{"formula": "bare monoclinic HfO2(-111)", "case": "surface Hf atom (bonded to 6 O, and to N of the adsorbate; 0.8 Å below the adsorbate-free surface's top heavy atom; one of 2 alike) beside intact adsorbed SiH2(NHtBu)2, coverage 0.76 per nm²", "xc": "r²SCAN ΔSCF on r²SCAN+rVV10 geometries", "remark": "its lab check passed, but had no case like this; its calibration, in a metal, may not carry over; at best metastable, as a reacted form is lower; less sure for a transition metal in a compound", "Hf 4f7/2 core ionization energy (relative to the vacuum level of the surface with no adsorbate, calibrated using one experimental peak) [eV]": 21.53}